First-principles data

According to r²SCAN+rVV10, the reaction Si-CH3 + CH3OH → Si-OCH3 + CH4 of one molecule with one Si-CH3 bond in a-SiCN:H (39 at.% H, Si36N22C28H54) (scission of a representative 1.86 Å bond, with 3 N and 1 C around the attacked silicon and 3 H and 1 Si around the leaving carbon, whose other bonds lie 109°, 112° and 113° from it) (remark: this method missed its lab check on reaction energies; the glass is a bond-switching model) has a free energy change of the reaction at 25 °C with the by-product evolved as gas and every gaseous species at 1 bar of -1.32 eV, a free energy change of the reaction at 400 °C with the by-product evolved as gas and every gaseous species at 1 bar of -1.24 eV and a free energy change of the reaction at 900 °C with the by-product evolved as gas and every gaseous species at 1 bar of -1.14 eV.